DFT results

the cesium indium vanadium chloride CsInVCl6 (space group No. 149) was studied in HISS (remark: not the ground state), where its maximum site-projected spin moment equals 2.645 Bohr magnetons.
Within HSE, the (001) surface of LiBeN (space group P21/c) (4.7 Å film) is found to have a γ_surf of 2.62 J/m^2.